Calculated properties

Formula & Space group & Functional & Formation energy per atom [eV atom⁻¹] \\
\hline
HfZrSe3Te & P3m1 & rVV10 & -1.2 \\